Simulation summary

At the LDA level, the 8-formula-unit perovskite SrHfO3 cell containing 2 Ga in place of Hf and 1 vacant O site (lowest arrangement found, stress-free, space group Amm2, pseudocubic axes a ≤ b ≤ c, single domain at 0 K and fixed strain) (remark: not checked against measurements; its symmetry isn't settled) shows a large-signal ε_r (E ∥ b, ±1 MV/cm) of 29.0, an induced dipole moment per unit volume along b at 1 MV/cm (dielectrically stiffer sense) of 2.48 μC cm⁻², an ESD at 1 MV/cm along b (stiffer bias polarity) of 1.23 J/cm³, a b-axis polarisation at 1 MV/cm relative to zero field (softer sense) of 2.49 μC cm⁻² and an energy-storage density W at E = 1 MV/cm (E ∥ b, softer polarity) of 1.23 J/cm³.
According to GGA-PBEsol, rutile TiO2 with 2 Ti replaced by Al and 1 oxygen vacancy in a supercell of 8 formula units (lowest arrangement found, (101) film strained 50% of the way to the lattice of RuO2, space group P1, the ideal rutile cell's axes, single domain at 0 K and fixed strain) (remark: the same calculation in r2SCAN+rVV10 missed its lab check; undoped rutile TiO2 comes out much too soft) has a large-signal out-of-plane permittivity over ±1 MV/cm of 65.9, an induced out-of-plane polarisation at a field of 1 MV/cm, in the stiffer sense of 5.52 μC cm⁻² and an ESD (1 MV/cm, field normal to film, stiffer sense) of 2.68 J/cm³.
At the r2SCAN+rVV10 with PBEsol's Born charges and ε∞ level, a (110) superlattice of rutile TiO2 and ZrO2 (2 and 2 cation planes in turn, stress-free, space group P-1, the ideal rutile cell's axes a ≤ b, single domain at 0 K and fixed strain) (remark: this method missed its lab check; undoped rutile TiO2 comes out much too soft) shows a dielectric constant κ normal to the layers, averaged over the field range ±1 MV/cm of 50.5, a P(1 MV/cm) − P(0) normal to the layers of 4.38 μC cm⁻² and a stored energy density at an out-of-plane field of 1 MV/cm of 2.17 J/cm³.
At the GGA-PBEsol level, perovskite SrTiO3:La,Al (1 La_Sr + 1 Al_Ti per 4 f.u.) (lowest-energy ordering identified, epitaxial (001) film strained biaxially by 0%, P1, axes a_pc ≤ b_pc, single-domain state at T = 0 K, strain held fixed) (remark: the same calculation in r2SCAN+rVV10 missed its lab check; for one orientation of the dopants; the cell is polar, so this may be a frozen ferroelectric's response; omits the quantum motion that keeps real SrTiO3 non-polar) shows a large-signal out-of-plane permittivity over ±1 MV/cm of 65.4, an induced out-of-plane polarisation at a field of 1 MV/cm, in the stiffer sense of 5.63 μC cm⁻² and an ESD (1 MV/cm, field normal to film, stiffer sense) of 2.77 J/cm³.
According to LDA, a (111) superlattice of rock-salt MgO and BeO (2 and 1 cation planes in turn, stress-free, space group Pc, pseudocubic axes a ≤ b ≤ c, single domain at 0 K and fixed strain) (remark: not checked against measurements; the rock-salt cell is probably only metastable; the rock-salt cell is far from its ideal form; functionals give different space groups; r2SCAN+rVV10 misses the rise in permittivity seen in real (Be,Mg)O films) has a dielectric constant κ normal to the layers, averaged over the field range ±1 MV/cm of 9.74, a polarization induced by 1 MV/cm (normal to the layers, in the stiffer sense) of 0.77 μC/cm², an energy density stored at 1 MV/cm (normal to the layers, in the stiffer sense) of 0.38 J/cm³, a polarization induced by 1 MV/cm (normal to the layers, in the softer sense) of 0.77 μC/cm² and an energy density stored at 1 MV/cm (normal to the layers, in the softer sense) of 0.39 J/cm³.
According to r2SCAN+rVV10 with PBEsol's Born charges and ε∞, rutile TiO2 (epitaxial (111) film retaining 25% of the pseudomorphic strain on IrO2, space group C2/m, indexed on the ideal rutile cell with a ≤ b, monodomain, fixed strain, T = 0 K) (remark: this method missed its lab check; its symmetry isn't settled; undoped rutile TiO2 comes out much too soft) has a large-signal out-of-plane permittivity over ±1 MV/cm of 266, a P(1 MV/cm) − P(0) along the film normal of 23.49 μC cm⁻² and a capacitive energy density at 1 MV/cm (E ⊥ film plane) of 9.89 J/cm³.
At the LDA level, anatase (TiO2)_8 containing 1 substitutional Zr at Ti positions (stress-free, space group P-42m, the ideal anatase cell's axes a ≤ b, single domain at 0 K and fixed strain) (remark: the same calculation in r2SCAN+rVV10 missed its lab check) shows a large-signal ε_r (E ∥ b, ±1 MV/cm) of 61.3, a b-axis polarization induced by an electric field of 1 MV/cm of 5.34 μC cm⁻² and a dielectric energy density at an applied field of 1 MV/cm in the b direction of 2.62 J/cm³.
At the LDA level, Al-doped, O-deficient anatase TiO2 (2 Al_Ti + 1 V_O in 8 f.u.) (lowest arrangement found, (001) film at +2% biaxial strain, space group P-1, the ideal anatase cell's axes a ≤ b, single domain at 0 K and fixed strain) (remark: the same calculation in r2SCAN+rVV10 missed its lab check) shows a large-signal out-of-plane permittivity over ±1 MV/cm of 19.9, a P(1 MV/cm) − P(0) along the film normal of 1.67 μC cm⁻² and a capacitive energy density at 1 MV/cm (E ⊥ film plane) of 0.83 J/cm³.
According to r2SCAN+rVV10 with PBEsol's Born charges and ε∞, Ruddlesden-Popper Sr2TiO4 with Sr-site Pb substitution (x = 1/4 per formula unit) (stress-free, space group Cm, the ideal Ruddlesden-Popper cell's axes a ≤ b, single domain at 0 K and fixed strain) (remark: this method missed its lab check; the cell is polar, so this may be a frozen ferroelectric's response) has an effective k value along a over ±1 MV/cm of 80.2, a dielectric polarisation induced along a by a 1 MV cm⁻¹ field of 7.01 μC cm⁻² and a stored energy density ∫E dP from 0 to 1 MV/cm along a of 3.42 J/cm³.
According to LDA, perovskite-structured KNbO3 (single-domain P4mm film, (001) orientation, biaxial strain of -1%, a ≤ b in pseudocubic notation, fixed cell at 0 K) (remark: the same calculation in r2SCAN+rVV10 missed its lab check; functionals give different space groups; the cell is polar, so this may be a frozen ferroelectric's response) has a large-signal out-of-plane permittivity over ±1 MV/cm of 26.2, an induced out-of-plane polarisation at a field of 1 MV/cm, in the stiffer sense of 2.11 μC cm⁻² and an ESD (1 MV/cm, field normal to film, stiffer sense) of 1.04 J/cm³.
According to r2SCAN+rVV10 with PBEsol's Born charges and ε∞, rutile TiO2 with 1 Ti replaced by Be and 1 by W in a supercell of 8 formula units (lowest-energy configuration found, relaxed to zero stress, space group P1, ideal rutile axes with a ≤ b, single domain at 0 K and constant strain) (remark: this method missed its lab check; the rutile cell is partly reconstructed; the cell is polar, so this may be a frozen ferroelectric's response; undoped rutile TiO2 comes out much too soft) has a large-signal ε_r (E ∥ b, ±1 MV/cm) of 64.1, an induced dipole moment per unit volume along b at 1 MV/cm (dielectrically stiffer sense) of 5.57 μC cm⁻², an ESD at 1 MV/cm along b (stiffer bias polarity) of 2.78 J/cm³, a b-axis polarisation at 1 MV/cm relative to zero field (softer sense) of 5.60 μC cm⁻² and an energy-storage density W at E = 1 MV/cm (E ∥ b, softer polarity) of 2.80 J/cm³.
According to r2SCAN+rVV10 with PBEsol's Born charges and ε∞, rutile TiO2 with 2 Y for Ti and 1 O vacancy in 8 formula units (lowest arrangement found, (110) film clamped to the lattice of MoO2, space group P1, the ideal rutile cell's axes a ≤ b, single domain at 0 K and fixed strain) (remark: this method missed its lab check; the rutile cell is partly reconstructed; functionals give different space groups; for one orientation of the dopants; undoped rutile TiO2 comes out much too soft) has a large-signal out-of-plane permittivity over ±1 MV/cm of 12.7, an induced out-of-plane polarisation at a field of 1 MV/cm, in the stiffer sense of 1.04 μC cm⁻² and an ESD (1 MV/cm, field normal to film, stiffer sense) of 0.51 J/cm³.
According to r2SCAN+rVV10 with PBEsol's Born charges and ε∞, RP-phase Ca3Ti2O7 ((001) film at +2% biaxial strain, space group Cmc21, the ideal Ruddlesden-Popper cell's axes a ≤ b, single domain at 0 K and fixed strain) (remark: this method missed its lab check; the cell is polar, so this may be a frozen ferroelectric's response) has a large-signal out-of-plane permittivity over ±1 MV/cm of 22.7, a P(1 MV/cm) − P(0) along the film normal of 1.92 μC cm⁻² and a capacitive energy density at 1 MV/cm (E ⊥ film plane) of 0.96 J/cm³.
According to GGA-PBEsol, a (111)-stacked superlattice of perovskite-structured SrTiO3 and LaAlO3 (3 and 1 cation planes in turn, stress-free, space group P1, pseudocubic axes a ≤ b ≤ c, single domain at 0 K and fixed strain) (remark: the same calculation in r2SCAN+rVV10 missed its lab check; the cell is polar, so this may be a frozen ferroelectric's response; omits the quantum motion that keeps real SrTiO3 non-polar) has a dielectric constant κ normal to the layers, averaged over the field range ±1 MV/cm of 79.2, a polarization induced by 1 MV/cm (normal to the layers, in the stiffer sense) of 6.59 μC/cm², an energy density stored at 1 MV/cm (normal to the layers, in the stiffer sense) of 3.22 J/cm³, a polarization induced by 1 MV/cm (normal to the layers, in the softer sense) of 7.25 μC/cm² and an energy density stored at 1 MV/cm (normal to the layers, in the softer sense) of 3.66 J/cm³.
According to GGA-PBEsol, Sc-doped rutile TiO2 with 1 Sc replacing Ti and 1 interstitial H per 8 formula units (lowest-energy configuration found, relaxed to zero stress, space group P1, ideal rutile axes with a ≤ b, single domain at 0 K and constant strain) (remark: the same calculation in r2SCAN+rVV10 missed its lab check; undoped rutile TiO2 comes out much too soft) has a relative permittivity ε_r in the c direction from the D–E chord between ±1 MV/cm of 102, a change in c-axis polarization from 0 to 1 MV/cm of 8.97 μC cm⁻² and a charged energy density for a c-axis field of 1 MV/cm of 4.45 J/cm³.
According to LDA, rutile TiO2 ((110) film strained 25% of the way to the lattice of WO2, space group Imma, the ideal rutile cell's axes a ≤ b, single domain at 0 K and fixed strain) (remark: the same calculation in r2SCAN+rVV10 missed its lab check; undoped rutile TiO2 comes out much too soft) has a large-signal out-of-plane permittivity over ±1 MV/cm of 109, a P(1 MV/cm) − P(0) along the film normal of 9.58 μC cm⁻² and a capacitive energy density at 1 MV/cm (E ⊥ film plane) of 4.60 J/cm³.
At the r2SCAN+rVV10 with PBEsol's Born charges and ε∞ level, a (111)-stacked superlattice of perovskite-structured SrTiO3 and CaTiO3 (1 and 3 cation planes in turn, stress-free, space group P21, pseudocubic axes a ≤ b ≤ c, single domain at 0 K and fixed strain) (remark: this method missed its lab check; functionals disagree on how polar it is; the cell is polar, so this may be a frozen ferroelectric's response; omits the quantum motion that keeps real SrTiO3 non-polar) shows a dielectric constant κ normal to the layers, averaged over the field range ±1 MV/cm of 236, a P(1 MV/cm) − P(0) normal to the layers of 20.80 μC cm⁻² and a stored energy density at an out-of-plane field of 1 MV/cm of 7.83 J/cm³.
At the r2SCAN+rVV10 with PBEsol's Born charges and ε∞ level, perovskite-type SrTiO3 in which cerium replaces 1 of the titanium atoms in 4 formula units (stress-free, space group P1, pseudocubic axes a ≤ b ≤ c, single domain at 0 K and fixed strain) (remark: this method missed its lab check; seems to include a switch that may be irreversible; the cell is polar, so this may be a frozen ferroelectric's response; omits the quantum motion that keeps real SrTiO3 non-polar) shows a large-signal ε_r (E ∥ b, ±1 MV/cm) of 198, an induced dipole moment per unit volume along b at 1 MV/cm (dielectrically stiffer sense) of 4.18 μC cm⁻², an ESD at 1 MV/cm along b (stiffer bias polarity) of 1.99 J/cm³, a b-axis polarisation at 1 MV/cm relative to zero field (softer sense) of 30.64 μC cm⁻² and an energy-storage density W at E = 1 MV/cm (E ∥ b, softer polarity) of 3.85 J/cm³.
According to r2SCAN+rVV10 with PBEsol's Born charges and ε∞, a (001)-stacked superlattice of perovskite-structured SrTiO3 and BaTiO3 (1 and 3 cation planes in turn, stress-free, space group Cm, pseudocubic axes a ≤ b, single domain at 0 K and fixed strain) (remark: this method missed its lab check; the field probably drives it into or near another form; the cell is polar, so this may be a frozen ferroelectric's response; omits the quantum motion that keeps real SrTiO3 non-polar) has a dielectric constant κ normal to the layers, averaged over the field range ±1 MV/cm of 73.3, a polarization induced by 1 MV/cm (normal to the layers, in the stiffer sense) of 4.34 μC/cm², an energy density stored at 1 MV/cm (normal to the layers, in the stiffer sense) of 2.08 J/cm³, a polarization induced by 1 MV/cm (normal to the layers, in the softer sense) of 8.47 μC/cm² and an energy density stored at 1 MV/cm (normal to the layers, in the softer sense) of 5.14 J/cm³.
According to r2SCAN+rVV10 with PBEsol's Born charges and ε∞, perovskite BaSnO3 ((001) film at 0% biaxial strain, space group Pm-3m, pseudocubic axes a ≤ b, single domain at 0 K and fixed strain) (remark: not checked against measurements) has a large-signal out-of-plane permittivity over ±1 MV/cm of 18.3, a P(1 MV/cm) − P(0) along the film normal of 1.53 μC cm⁻² and a capacitive energy density at 1 MV/cm (E ⊥ film plane) of 0.76 J/cm³.
At the LDA level, perovskite-type BaTiO3 in which hafnium replaces 1 of the titanium atoms in 8 formula units (R3m symmetry, cell clamped at its zero-stress size and shape, pseudocubic a ≤ b ≤ c, single domain, T = 0 K) (remark: the same calculation in r2SCAN+rVV10 missed its lab check; seems to include a switch that may be irreversible; the cell is polar, so this may be a frozen ferroelectric's response) shows a relative permittivity ε_r in the c direction from the D–E chord between ±1 MV/cm of 234, an electric polarisation induced by a 1 MV/cm field in the less polarisable sense of the c axis of 4.23 μC cm⁻², an energy-storage density W at E = 1 MV/cm (E ∥ c, stiffer polarity) of 2.01 J/cm³, a P(1 MV/cm) − P(0) along c in the softer sense of 37.05 μC cm⁻² and a U_stored (E = 1 MV/cm, E ∥ c, softer polarity) of 3.01 J/cm³.
According to GGA-PBEsol, rutile TiO2 with 1 Ti replaced by Pb and 2 by Ta in a supercell of 8 formula units (Cm symmetry, lowest in energy of the configurations tested, zero-stress cell, axes as in ideal rutile (a ≤ b), single domain at constant strain and 0 K) (remark: the same calculation in r2SCAN+rVV10 missed its lab check; the cell is polar, so this may be a frozen ferroelectric's response; undoped rutile TiO2 comes out much too soft) has a relative permittivity ε_r in the c direction from the D–E chord between ±1 MV/cm of 39.7, an electric polarisation induced by a 1 MV/cm field in the less polarisable sense of the c axis of 3.36 μC cm⁻², an energy-storage density W at E = 1 MV/cm (E ∥ c, stiffer polarity) of 1.67 J/cm³, a P(1 MV/cm) − P(0) along c in the softer sense of 3.50 μC cm⁻² and a U_stored (E = 1 MV/cm, E ∥ c, softer polarity) of 1.76 J/cm³.
At the LDA level, a rocksalt MgO/BeO (110) superlattice (5 and 1 cation planes in turn, stress-free, space group Pm, pseudocubic axes a ≤ b, single domain at 0 K and fixed strain) (remark: not checked against measurements; r2SCAN+rVV10 misses the rise in permittivity seen in real (Be,Mg)O films) shows a dielectric constant κ normal to the layers, averaged over the field range ±1 MV/cm of 8.67, a P(1 MV/cm) − P(0) normal to the layers of 0.68 μC cm⁻² and a stored energy density at an out-of-plane field of 1 MV/cm of 0.34 J/cm³.
At the r2SCAN+rVV10 with PBEsol's Born charges and ε∞ level, MgO in the rock-salt structure ((001) film clamped to the lattice of VN, space group I4/mmm, pseudocubic axes a ≤ b, single domain at 0 K and fixed strain) (remark: not checked against measurements; r2SCAN+rVV10 misses the rise in permittivity seen in real (Be,Mg)O films) shows a large-signal out-of-plane permittivity over ±1 MV/cm of 12.0, a P(1 MV/cm) − P(0) along the film normal of 0.97 μC cm⁻² and a capacitive energy density at 1 MV/cm (E ⊥ film plane) of 0.49 J/cm³.
At the r2SCAN+rVV10 with PBEsol's Born charges and ε∞ level, perovskite CaTiO3 with 1 Al for Ti and 1 F for O in 8 formula units (lowest arrangement found, stress-free, space group P1, pseudocubic axes a ≤ b ≤ c, single domain at 0 K and fixed strain) (remark: this method missed its lab check; the cell is polar, so this may be a frozen ferroelectric's response; r2SCAN+rVV10 overestimates undoped CaTiO3's permittivity) shows a relative permittivity ε_r in the c direction from the D–E chord between ±1 MV/cm of 139, an electric polarisation induced by a 1 MV/cm field in the less polarisable sense of the c axis of 9.16 μC cm⁻², an energy-storage density W at E = 1 MV/cm (E ∥ c, stiffer polarity) of 3.84 J/cm³, a P(1 MV/cm) − P(0) along c in the softer sense of 15.24 μC cm⁻² and a U_stored (E = 1 MV/cm, E ∥ c, softer polarity) of 5.99 J/cm³.
At the LDA level, perovskite-type SrTiO3 in which zinc replaces 1 of the strontium atoms in 4 formula units (stress-free, space group Pm, pseudocubic axes a ≤ b ≤ c, single domain at 0 K and fixed strain) (remark: the same calculation in r2SCAN+rVV10 missed its lab check; the cell is polar, so this may be a frozen ferroelectric's response; omits the quantum motion that keeps real SrTiO3 non-polar) shows a large-signal ε_r (E ∥ b, ±1 MV/cm) of 80.5, a b-axis polarization induced by an electric field of 1 MV/cm of 7.04 μC cm⁻² and a dielectric energy density at an applied field of 1 MV/cm in the b direction of 3.38 J/cm³.
At the GGA-PBEsol level, perovskite CaTiO3:La,Al (2 La_Ca + 2 Al_Ti per 8 f.u.) (single stress-free SQS, space group P1, pseudocubic axes a ≤ b ≤ c, single-domain response at 0 K and constant strain) (remark: the same calculation in r2SCAN+rVV10 missed its lab check; the perovskite cell's tilts and polarity may come from its cation order; the cell is polar, so this may be a frozen ferroelectric's response; r2SCAN+rVV10 overestimates undoped CaTiO3's permittivity) shows an effective k value along a over ±1 MV/cm of 86.4, a field-induced polarization along a at 1 MV/cm (stiffer sense) of 6.56 μC cm⁻², a capacitive energy density at an a-axis electric field of 1 MV/cm with the stiffer polarity of 2.99 J/cm³, an electric-field-induced polarisation at 1 MV/cm along the softer of the ±a directions of 8.56 μC cm⁻² and an a-axis stored energy density U at 1 MV/cm for the softer polarity of 3.98 J/cm³.
At the GGA-PBEsol level, SrHfO3 (perovskite, 8 f.u.) with 1 Sc-for-Hf and 1 Ta-for-Hf substitutions (lowest arrangement found, stress-free, space group P-1, pseudocubic axes a ≤ b ≤ c, single domain at 0 K and fixed strain) (remark: not checked against measurements) shows a large-signal ε_r (E ∥ b, ±1 MV/cm) of 33.3, a b-axis polarization induced by an electric field of 1 MV/cm of 2.86 μC cm⁻² and a dielectric energy density at an applied field of 1 MV/cm in the b direction of 1.43 J/cm³.
At the GGA-PBEsol level, perovskite-type BaTiO3 in which zirconium replaces 3 of the titanium atoms in 8 formula units (one quasi-random cell, stress-free, space group Cm, pseudocubic axes a ≤ b ≤ c, single domain at 0 K and fixed strain) (remark: the same calculation in r2SCAN+rVV10 missed its lab check; the cell is polar, so this may be a frozen ferroelectric's response) shows an effective k value along a over ±1 MV/cm of 59.2, a field-induced polarization along a at 1 MV/cm (stiffer sense) of 4.96 μC cm⁻², a capacitive energy density at an a-axis electric field of 1 MV/cm with the stiffer polarity of 2.41 J/cm³, an electric-field-induced polarisation at 1 MV/cm along the softer of the ±a directions of 5.34 μC cm⁻² and an a-axis stored energy density U at 1 MV/cm for the softer polarity of 2.68 J/cm³.
At the LDA level, a (001) superlattice of rutile TiO2 and ZrO2 (3 and 1 cation planes in turn, stress-free, space group Imma, the ideal rutile cell's axes a ≤ b, single domain at 0 K and fixed strain) (remark: the same calculation in r2SCAN+rVV10 missed its lab check; undoped rutile TiO2 comes out much too soft) shows a dielectric constant κ normal to the layers, averaged over the field range ±1 MV/cm of 172, a P(1 MV/cm) − P(0) normal to the layers of 15.13 μC cm⁻² and a stored energy density at an out-of-plane field of 1 MV/cm of 7.10 J/cm³.
According to r2SCAN+rVV10 with PBEsol's Born charges and ε∞, perovskite SrTiO3:Al,F (1 Al_Ti + 1 F_O per 4 f.u.) (stress-free P4 cell, most stable ordering found, pseudocubic frame with a ≤ b ≤ c, single-domain state at 0 K, strain held fixed) (remark: this method missed its lab check; the cell is polar, so this may be a frozen ferroelectric's response; omits the quantum motion that keeps real SrTiO3 non-polar) has a large-signal ε_r (E ∥ b, ±1 MV/cm) of 83.5, a b-axis polarization induced by an electric field of 1 MV/cm of 7.31 μC cm⁻² and a dielectric energy density at an applied field of 1 MV/cm in the b direction of 3.37 J/cm³.
At the GGA-PBEsol level, rutile TiO2 with 2 B for Ti and 1 O vacancy in 16 formula units (lowest arrangement found, stress-free, space group P1, the ideal rutile cell's axes a ≤ b, single domain at 0 K and fixed strain) (remark: the same calculation in r2SCAN+rVV10 missed its lab check; the cell is polar, so this may be a frozen ferroelectric's response; undoped rutile TiO2 comes out much too soft) shows a relative permittivity ε_r in the c direction from the D–E chord between ±1 MV/cm of 98.5, an electric polarisation induced by a 1 MV/cm field in the less polarisable sense of the c axis of 8.42 μC cm⁻², an energy-storage density W at E = 1 MV/cm (E ∥ c, stiffer polarity) of 4.14 J/cm³, a P(1 MV/cm) − P(0) along c in the softer sense of 8.84 μC cm⁻² and a U_stored (E = 1 MV/cm, E ∥ c, softer polarity) of 4.40 J/cm³.